crystal & system & functional & remark & result \\
\hline
otherwise hydrogen-covered AlN(0001) surface & reaction GeH4(g) + NH2* → NH(GeH3)* + H2(g) (exchange with a surface group; the two bonds swap partners) at a surface Al atom, θ(H) = 3/4, H adsorbed on a neighbouring Al atom, in-plane cell area 1.00 nm² & HSE06-D3(BJ)//r2SCAN+rVV10 & not checked against measurements; a higher saddle may lie on the way; a lower path may exist; the surface rearranged as it relaxed & activation barrier (from the adsorbed state) 3.44 eV; transition-state energy (relative to the separated reactants) 2.50 eV; reverse barrier (from the adsorbed products) 2.65 eV \\
Ru(0001), with a quarter layer of O in hcp hollows (2×2) & band of the symmetric C-H stretch of CH3 bonded to N (one mode per cell) at the reacting site after the step SiMe3(NMe2) → SiMe3* + NMe2*, 1.0 nm² cell & rev-vdW-DF2 & the product may have lower forms & mean length of the stretching bonds 1.106 Å \\
zinc-blende BN & Be–vacancy complex (BeB–VN), charge +1, spin 1/2, about C3v symmetry, nucleus: B with 4 N at 1.55 to 1.57 Å, 2.57 Å from the atom with the most spin, mean of 3 alike, the higher in isotropic coupling's size of 2 such & DFT-HSE06 & the sign means little, as η is near 1 & quadrupole coupling eQVzz/h of ¹¹B 0.27 MHz; field-gradient asymmetry η 1 \\
4H-SiC(0001) slab whose top-layer Si atoms are each capped with a single H & etch step (*C)Si(OH)3 + H2O(g) → *CH + Si(OH)4(g) (H2O breaking the last Si-C back bond; once the site has reacted with 2 H2O), 0.98 nm² slab model & r2SCAN+rVV10 & not checked against measurements; on the hexagonally stacked one of this polytype's two terraces & adsorption energy before reaction (negative if bound) -0.58 eV \\
Al(N(CH₃)₂)(CH₃)₂ adsorbed on the aluminum-terminated (110) face of D0₂₃-type ZrAl₃ & - & optB88-vdW//rev-vdW-DF2 & the same calculation in rev-vdW-DF2 missed its lab check on binding energies; some starts fell apart, so it may be short-lived & harmonic free energy of adsorption at 10 Pa (200 °C) -0.43 eV; harmonic free energy of adsorption at 10 Pa (300 °C) -0.12 eV; harmonic free energy of adsorption at 10 Pa (400 °C) 0.19 eV \\
the first intermediate in the aqueous cleavage of the Hf-O bond of Hf(OSiH3)2(OH)-OSiH3 (a cluster model of a silicate of Hf) by H2O2 (keeping its O-O bond) & 3 further explicit waters, etchant at 1 mol/L, a path on which the metal first binds the new group; at this point: with the bond whole and a new group other than water on the metal & ωB97M-V/SMD//B3LYP-D4 & - & Hf-O Wiberg bond order (bond to the leaving group) 0.74; intrinsic atomic orbital charge on the central Hf 1.67 e; intrinsic atomic orbital charge on the leaving O -0.95 e \\
a-InGaZnO (In:Ga:Zn = 4:1:1) & In atom (bonded to 5 O; 2.57 Å from the defect) at interstitial H (charge -1; as a hydroxyl; nearest metals Zn at 2.4 Å, In at 2.6 Å, In at 2.7 Å, In at 3.0 Å and In at 3.3 Å) & DFT-r2SCAN & not checked against measurements; a learned potential made the glass; metals trap two of the electrons, and in HSE06 such forms are almost never as stable as charge +1; includes a lasting rearrangement of the glass; without the cell's charged background, about 0.2 eV higher per unit of positive charge; with the core hole its sign may differ & initial-state In 1s binding-energy shift (relative to its element's mean in the defect-free film) -0.07 eV; initial-state In 1s binding-energy shift (relative to the same atom without the defect) 0.10 eV \\
the reaction Cu(hfac)2* → Cu(hfac)* + hfac* on Al-terminated θ-CuAl2(001) precovered with 10.9 H per nm² & 1.83 nm² cell, hfac: hexafluoroacetylacetonate & optB88-vdW//rev-vdW-DF2 & the same calculation in rev-vdW-DF2 missed its lab check on clean surfaces' barriers; the saddle has no imaginary mode on a rigid slab; the surface itself rearranges; the layer rearranges into a higher form than its reference, and a lower one may exist & energy of the transition state relative to the gas-phase reactant -5.29 eV; energy of the transition state less that on the clean surface, both relative to the gas 1.02 eV \\
a-InGaZnO (In:Ga:Zn = 10:1:1) & O atom (of a hydroxyl; neighbours Zn at 2.09 Å (which has 5 O), In at 2.20 Å (6 O), In at 2.29 Å (5 O); H at 0.969 Å; 0.97 Å from the defect) at interstitial H (charge -1; as a hydroxyl; nearest metals Zn at 2.5 Å, In at 2.6 Å, In at 2.8 Å, In at 2.9 Å and In at 3.3 Å) & DFT-r2SCAN & not checked against measurements; a learned potential made the glass; it may ionize in a larger cell; metals trap two of the electrons, and in HSE06 such forms are almost never as stable as charge +1; without the cell's charged background, about 0.2 eV higher per unit of positive charge; with the core hole its sign may differ & initial-state O 1s binding-energy shift (relative to its element's mean in the defect-free film) 0.72 eV; initial-state O 1s binding-energy shift (relative to the same atom without the defect) 1.49 eV \\
α-cristobalite SiO₂(101) surface with 4.9 single silanol groups/nm² & reaction O-InMe(dmp)* + H2O → O-In(OH)(dmp)* + CH4 (co-reactant's ligand exchange; following O-H* + InMe2(dmp) → O-InMe(dmp)* + CH4; the grafted In is bonded to one O of the surface; dmp = 3-dimethylaminopropyl), lateral cell size 1.63 nm² & r2SCAN+rVV10 & this method missed its lab check on barriers & activation barrier (from the adsorbed state) 1.25 eV; transition-state energy (relative to the separated reactants) 0.50 eV; reverse barrier (from the adsorbed products) 1.42 eV \\
amorphous Ti₃₅Al₁₅N₅₀ with one Ti atom replaced by P & site average & DFT-r2SCAN & a learned potential made the glass & Bader charge of P 1.88 e; Bader volume of P 10.1 Å³; magnetic moment of P 0 μB; distance from P to its nearest atom 1.68 Å \\
bare Ir(111) & band of the bend of CH bonded to two C and Pt (mixed with the C-C stretch of CH bonded to two C and Pt; the highest in wavenumber of 4 such; one mode per cell) at the reacting site after the step Pt(MeCp)Me3 → Pt(MeCp)Me2* + Me*, 1.0 nm² cell & rev-vdW-DF2 & not checked against measurements; other bonds also changed, which the equation doesn't show; the product may have lower forms & infrared intensity (per cell, field normal to the surface) 1.2 km/mol \\
InGaZnO₄ in the R3m structure with 25% Ti occupancy of the Zn positions (dopant density 3.1×10²¹ cm⁻³) & layered Ga/Zn ordering, periodically repeated neutral impurities of Cs symmetry, r2SCAN lattice of the pure host crystal, spin-orbit coupling not included & HSE06 on r2SCAN geometries & this method missed its lab check; another form is close in energy, and other methods may prefer it & rise of the absorption edge (undoped host with as many electrons in rigid bands) 2.012 eV; optical effective mass (undoped host with as many electrons in rigid bands) 0.637 m_e; unscreened plasma energy (undoped host with as many electrons in rigid bands) 2.58 eV \\
vapor-phase reaction of the amidinate Rh(Me-amd)(CO)₂ with H₂O yielding RhH(Me-amd)(OH)(CO)₂ & Me-amd: N,N'-dimethylacetamidinate & transition-state theory with Eckart tunneling on PBE0-D3(BJ)//ωB97X-D3(BJ) & the same calculation in ωB97M-V missed its lab check on rates; may be far slower at low pressure & log10 of the rate constant in cm³ molecule⁻¹ s⁻¹ (100 °C, high-pressure limit) -38.0; log10 of the rate constant in cm³ molecule⁻¹ s⁻¹ (200 °C, high-pressure limit) -32.9; log10 of the rate constant in cm³ molecule⁻¹ s⁻¹ (300 °C, high-pressure limit) -29.5; log10 of the rate constant in cm³ molecule⁻¹ s⁻¹ (400 °C, high-pressure limit) -27.0 \\
gas-phase dissociative electron attachment e⁻ + Pd(NH₂)(hfac) → Pd(NH₂) + hfac⁻ & hfac: hexafluoroacetylacetonato & ωB97M-V//ωB97X-D3(BJ) & not checked against measurements & thermochemical threshold energy at 0 K -0.96 eV \\
CCHCHCC(ads) → CHCC(ads) + CHC(ads) on Mo₅Si₃(110) with Si termination & - & rev-vdW-DF2 & - & C-C distance in the transition state (breaking bond) 2.21 Å; magnitude of the transition state's imaginary frequency (rigid slab) 307 cm-1; net Bader charge on the adsorbate in the transition state -2.79 e; zero-point correction to the forward barrier -0.11 eV \\